DFT results

Calculations on Sn on Ga's site near the interface of amorphous SiO2 on amorphous InGaZnO4 (model 2) (distance to interface 1 = 3.9 Å, in a-InGaZnO4, O coordination number 4) with HSE (remark: one site in one model; shallow levels aren't counted) yield a stable defect charge from VBM to CBM of amorphous InGaZnO4 of 1 e.
With HISS, we obtain for W on Ga's site near the interface of amorphous HfO2 on amorphous InGaZnO4 (6.1 Å into the amorphous InGaZnO4 from interface 1) (remark: one site in one model; shallow levels aren't counted; includes a wider rearrangement of the stack) a stable defect charge from VBM to CBM of amorphous InGaZnO4 of 3 e.